DFT results

When tetragonal VGeBi (space group I4mm) is calculated with DFT (PBEsol), the near-Fermi-level density of states (DOS, window half-width ≈ 0.2 eV) is 0.832 states/eV per atom, the average v_F is 3.829 10⁵ m/s, the modulus of rigidity (Hill average) is 47.44 GPa, the aggregate Young's modulus Y (VRH) is 120.7 GPa, the single-crystal elastic constant C11 is 176.9 GPa and the single-crystal elastic constant C12 is 93.88 GPa. We ran DFT-LDA on cubic Cd2AuHf (space group F-43m) and found that its near-Fermi-level density of states (DOS, window half-width ≈ 0.2 eV) is 0.375 states/eV per atom and its average v_F is 6.432 10⁵ m/s. We ran WC on tetragonal AlPt2ZrCa (space group I-4m2) and found that its near-Fermi-level density of states (DOS, window half-width ≈ 0.2 eV) is 0.783 states/eV per atom. When hexagonal Pd5Ru (space group P-62m) (uniaxial [11-20] strain of +3%) is calculated with SCAN+rVV10, the near-Fermi-level density of states (DOS, window half-width ≈ 0.2 eV) is 1.784 states/eV per atom, the energy relative to the unstrained structure is 7.535 meV/atom and the uniaxial stress (+ tensile, − compressive) is 5.413 GPa. We ran r2SCAN meta-GGA on orthorhombic AlCuNi2 (space group Pmmm) and found that its near-Fermi-level density of states (DOS, window half-width ≈ 0.2 eV) is 0.343 states/eV per atom, its average v_F is 5.562 10⁵ m/s, its intraband plasma frequency ω_p (isotropic average) is 5.441 eV, its direction-averaged ρλ is 10.89 10⁻¹⁶ Ω m² and its ΔE relative to P4/mmm is 37.05 meV/atom. When orthorhombic IrCr2 (space group Cmcm) (under +3.38% shear between [100] and [010]) is calculated with BEEF-vdW, the near-Fermi-level density of states (DOS, window half-width ≈ 0.2 eV) is 1.252 states/eV per atom, the energy relative to the unstrained structure is 6.483 meV/atom and the shear stress is 4.749 GPa. We ran HSE06 hybrid DFT on orthorhombic CuNiRhHf (space group Pmmm) ((001) biaxial strain, ε_∥ = +1.6%, ε_⊥ = 0) and found that its near-Fermi-level density of states (DOS, window half-width ≈ 0.2 eV) is 0.227 states/eV per atom, its average v_F is 3.552 10⁵ m/s, its energy relative to the unstrained structure is 9.231 meV/atom and its average in-plane stress (tensile positive) is 6.454 GPa. We ran WC on Pd2CuSn4 (space group R-3m) (+5.4% shear strain between [0001] and [1-100]) and found that its near-Fermi-level density of states (DOS, window half-width ≈ 0.2 eV) is 0.379 states/eV per atom, its energy relative to the unstrained structure is 7.408 meV/atom and its shear stress is 2.095 GPa.